With HSE06 on r2SCAN geometries, we obtain for an H atom (neighbours Zn at 1.64 Å (which has 3 O), In at 2.07 Å (5 O); nearest O at 2.49 and 2.58 Å) at an O vacancy holding one H (charge -1; as H on metal; the missing O was bonded to 2 In and 2 Zn; nearest metals Zn at 1.9 Å, In at 1.9 Å, Zn at 2.1 Å, In at 2.4 Å and Zn at 2.7 Å) in amorphous indium-zinc oxide (1:3 In:Zn) (remark: such values missed their lab check, which had only other elements; a learned potential made the glass; it may ionize in a larger cell; metals trap two of the electrons, and in HSE06 such forms are almost never as stable as charge +1) a C_Q(²H) of 0.070 MHz and a quadrupole asymmetry parameter η of 0.07.
Calculations on the reaction TaCl5* + Si* → TaCl4* + SiCl* on Si-terminated TaSi2(10-12) precovered with 11.8 Si per nm² (1.53 nm² cell) with optB88-vdW//rev-vdW-DF2 (remark: the same calculation in rev-vdW-DF2 missed its lab check on clean surfaces' barriers; a ligand has nearly left the adsorbed molecule; the surface itself rearranges) yield an activation energy relative to the separately adsorbed reactants of 0.67 eV.
With r2SCAN+rVV10, we obtain for an N atom (in NH2; bonded to 2 H, and to Ga of the surface; accepting an H bond from O) of the adsorbed product of the step OH* + NH3 → NH2* + H2O on β-phase Ga2O3 (010) facet with a hydroxyl layer of 5.8 terminally bound and 5.8 bridge-bonded OH per nm² (coverage 0.73 per nm²) (remark: the product may have lower forms) a d_N-H of 1.01 Å, a d(N–Ga_surf) of 1.91 Å, a d(H···A) of the H-bond accepted from O of 1.64 Å and a height h above the top non-H atom of the adsorbate-free slab of -0.4 Å.
With DFT (LDA), we obtain for cation–anion codoped Pca2₁ Hf0.5Zr0.5O2 (Gd on 12.5% of cation sites, F on 6.25% of anion sites) (stress-free, one quasi-random Hf14Zr14Gd4O60F4 cell) (remark: not checked against measurements) an average high-frequency dielectric constant ε_∞ of 5.09.
With DFT-PBEsol, we obtain for the band of the twist of CH2 bonded to C and Ir (mixed with the twist of CH2 bonded to two C; wag of CH2 bonded to C and Ir; one mode per cell) at the reacting site after the step Ru(EtCp)2 → C14H17Ru* + H* (Ru(EtCp)2 dissociates at a C-H bond of an ethyl's CH3) on Ir(111), with a quarter layer of O in fcc hollows (2×2) (1.0 nm² cell) (remark: such values missed their lab check in r2SCAN+rVV10; the product may have lower forms) a harmonic wavenumber of 1054 1/cm.
Calculations on an As-for-Si substitution next to a Si vacancy in 4H-SiC (#186) (in its lowest form at each charge) with DFT-r2SCAN (remark: the spin is unsure; not checked against measurements) yield a min eig(P_ij), elastic dipole tensor, q = -1, E_F − E_VBM = 0 (positive for expansion) of 4.1 eV, an intermediate principal value of the elastic dipole tensor (positive = expansive) for charge state -1, Fermi level at the VBM of 5.6 eV and an elastic dipole tensor, max. principal value (q = -1, E_F at VBM, > 0 for expansion) of 11.2 eV.
With HISS, we obtain for an O vacancy near the interface between amorphous SiO2 and monolayer MoS2, SiO2 on top (7.5 Å into the amorphous SiO2 from interface 1, at a site bonded to 2 Si) (remark: one site in one model; a metastable level in HSE06; includes a wider rearrangement of the stack; not converged with the cell's size; the same calculation in HSE06 missed its lab check) a Fermi level at the +2/+1 charge-state crossover, relative to the monolayer MoS2 VBM of 1.34 eV.
With DD-RSH-CAM, we obtain for interstitial Ar in ferroelectric LiNbO3 (R3c) (remark: the guest may have taken a host atom's site) a distance between Ar and its nearest neighbor Li in the +4 charge state of 2.27 Å, a distance between Ar and its nearest neighbor Li in the +2 charge state of 2.21 Å and a distance between Ar and its nearest neighbor O in the 0 charge state of 2.41 Å.